DFT results

AM05 predicts that lead tin titanium oxide (Pb2SnTiO6) (space group P4mm) (remark: doubtful: it includes the strain energy of another functional's geometry) has an energy difference ΔE with respect to the P21/c phase of -11.81 meV per atom.
LAK gives iron(III) tantalate (FeTaO4) (space group Cmmm) (remark: not the ground state; doubtful: it includes the strain energy of another functional's geometry) an energy difference ΔE with respect to the P21/c phase of -2.58 meV per atom.
GGA-PBEsol gives zirconium diselenide (ZrSe2) (space group Pca2_1) an energy difference ΔE with respect to the P21/c phase of 36.09 meV per atom.
r²SCAN gives cubic hafnia (remark: doubtful: it includes the strain energy of another functional's geometry) an energy difference ΔE with respect to the P21/c phase of 99.99 meV per atom.